{"compound": "Ni(Me-amd)2 adsorbed on Si-terminated NiSi2(111)", "system": "Me-amd: N,N'-dimethylacetamidinate", "method": "rev-vdW-DF2", "remark": "this method missed its lab check on binding energies", "harmonic free energy of adsorption at 10 Pa (200 °C) [eV]": -2.22, "harmonic free energy of adsorption at 10 Pa (300 °C) [eV]": -1.87, "harmonic free energy of adsorption at 10 Pa (400 °C) [eV]": -1.52}
{"compound": "NbI3 adsorbed on Si-terminated NbSi2(10-12)", "method": "rev-vdW-DF2", "remark": "this method missed its lab check on binding energies; the surface itself rearranges", "harmonic free energy of adsorption at 10 Pa (200 °C) [eV]": -3.58, "harmonic free energy of adsorption at 10 Pa (300 °C) [eV]": -3.27, "harmonic free energy of adsorption at 10 Pa (400 °C) [eV]": -2.96}
{"compound": "cyclo-CH2CH2CH2CH2CH2CH2_ads at the Ru(10-15) surface", "method": "r2SCAN+rVV10//rev-vdW-DF2", "remark": "the same calculation in rev-vdW-DF2 missed its lab check on binding energies", "harmonic free energy of adsorption at 10 Pa (200 °C) [eV]": 0.05, "harmonic free energy of adsorption at 10 Pa (300 °C) [eV]": 0.28, "harmonic free energy of adsorption at 10 Pa (400 °C) [eV]": 0.51}
{"compound": "C2H6* on mixed Ru/Si-terminated RuSi(110) (CsCl structure)", "method": "optB88-vdW//rev-vdW-DF2", "remark": "the same calculation in rev-vdW-DF2 missed its lab check on binding energies", "harmonic free energy of adsorption at 10 Pa (200 °C) [eV]": 0.68, "harmonic free energy of adsorption at 10 Pa (300 °C) [eV]": 0.87, "harmonic free energy of adsorption at 10 Pa (400 °C) [eV]": 1.06}
{"compound": "cyclo[CH2CH2CH2CHCH] adsorbed on Al-terminated γ-TiAl(110)", "method": "rev-vdW-DF2", "remark": "this method missed its lab check on binding energies", "harmonic free energy of adsorption at 10 Pa (200 °C) [eV]": 0.65, "harmonic free energy of adsorption at 10 Pa (300 °C) [eV]": 0.89, "harmonic free energy of adsorption at 10 Pa (400 °C) [eV]": 1.13}
{"compound": "adsorbed CH3NH2 on Mo(110)", "method": "RPBE//rev-vdW-DF2", "remark": "the same calculation in rev-vdW-DF2 missed its lab check on binding energies", "harmonic free energy of adsorption at 10 Pa (200 °C) [eV]": 0.57, "harmonic free energy of adsorption at 10 Pa (300 °C) [eV]": 0.81, "harmonic free energy of adsorption at 10 Pa (400 °C) [eV]": 1.05}
{"compound": "CoI2 adsorbed on Co/Si-terminated CoSi(100)", "method": "rev-vdW-DF2", "remark": "this method missed its lab check on binding energies", "harmonic free energy of adsorption at 10 Pa (200 °C) [eV]": -3.07, "harmonic free energy of adsorption at 10 Pa (300 °C) [eV]": -2.78, "harmonic free energy of adsorption at 10 Pa (400 °C) [eV]": -2.50}
{"compound": "CH3CHCH2 adsorbed on the Si-terminated (112) surface of tetragonal MoSi2", "method": "r2SCAN+rVV10//rev-vdW-DF2", "remark": "the same calculation in rev-vdW-DF2 missed its lab check on binding energies", "harmonic free energy of adsorption at 10 Pa (200 °C) [eV]": -0.09, "harmonic free energy of adsorption at 10 Pa (300 °C) [eV]": 0.19, "harmonic free energy of adsorption at 10 Pa (400 °C) [eV]": 0.46}
{"compound": "adsorbed NO on β-phase Mo2N(001) with a mixed Mo–N termination", "method": "rev-vdW-DF2", "remark": "this method missed its lab check on binding energies", "harmonic free energy of adsorption at 10 Pa (200 °C) [eV]": -2.48, "harmonic free energy of adsorption at 10 Pa (300 °C) [eV]": -2.22, "harmonic free energy of adsorption at 10 Pa (400 °C) [eV]": -1.96}
{"compound": "adsorbed SiH3OH on W(110)", "method": "RPBE//rev-vdW-DF2", "remark": "the same calculation in rev-vdW-DF2 missed its lab check on binding energies; some starts fell apart, so it may be short-lived", "harmonic free energy of adsorption at 10 Pa (200 °C) [eV]": -0.94, "harmonic free energy of adsorption at 10 Pa (300 °C) [eV]": -0.68, "harmonic free energy of adsorption at 10 Pa (400 °C) [eV]": -0.41}
{"compound": "chd adsorbed on Ir(111)", "system": "chd: 1,3-cyclohexadiene", "method": "r2SCAN+rVV10//rev-vdW-DF2", "remark": "the same calculation in rev-vdW-DF2 missed its lab check on binding energies", "harmonic free energy of adsorption at 10 Pa (200 °C) [eV]": -1.54, "harmonic free energy of adsorption at 10 Pa (300 °C) [eV]": -1.25, "harmonic free energy of adsorption at 10 Pa (400 °C) [eV]": -0.95}
{"compound": "CO2 adsorbate on TaSi2(10-12), Si-terminated", "method": "r2SCAN+rVV10//rev-vdW-DF2", "remark": "the same calculation in rev-vdW-DF2 missed its lab check on binding energies; the surface itself rearranges; some starts fell apart, so it may be short-lived", "harmonic free energy of adsorption at 10 Pa (200 °C) [eV]": 0.42, "harmonic free energy of adsorption at 10 Pa (300 °C) [eV]": 0.68, "harmonic free energy of adsorption at 10 Pa (400 °C) [eV]": 0.93}
{"compound": "CH3C(CH3)NH adsorbed on N/Ti-terminated TiN(100)", "method": "r2SCAN+rVV10//rev-vdW-DF2", "remark": "the same calculation in rev-vdW-DF2 missed its lab check on binding energies", "harmonic free energy of adsorption at 10 Pa (200 °C) [eV]": 0.13, "harmonic free energy of adsorption at 10 Pa (300 °C) [eV]": 0.38, "harmonic free energy of adsorption at 10 Pa (400 °C) [eV]": 0.63}
{"compound": "adsorbed CuF on Cu(111)", "method": "optB88-vdW//rev-vdW-DF2", "remark": "the same calculation in rev-vdW-DF2 missed its lab check on binding energies", "harmonic free energy of adsorption at 10 Pa (200 °C) [eV]": -1.28, "harmonic free energy of adsorption at 10 Pa (300 °C) [eV]": -1.04, "harmonic free energy of adsorption at 10 Pa (400 °C) [eV]": -0.81}
{"compound": "Rh(C2H4)2Cp adsorbed on Al/Rh-terminated RhAl(110)", "method": "optB88-vdW//rev-vdW-DF2", "remark": "the same calculation in rev-vdW-DF2 missed its lab check on binding energies", "harmonic free energy of adsorption at 10 Pa (200 °C) [eV]": 0.49, "harmonic free energy of adsorption at 10 Pa (300 °C) [eV]": 0.75, "harmonic free energy of adsorption at 10 Pa (400 °C) [eV]": 1.01}
{"compound": "CH3CCH surface species on ScSi(010) with Sc and Si in the topmost layer (axis lengths c < a < b)", "method": "rev-vdW-DF2", "remark": "this method missed its lab check on binding energies", "harmonic free energy of adsorption at 10 Pa (200 °C) [eV]": -0.53, "harmonic free energy of adsorption at 10 Pa (300 °C) [eV]": -0.26, "harmonic free energy of adsorption at 10 Pa (400 °C) [eV]": 0.01}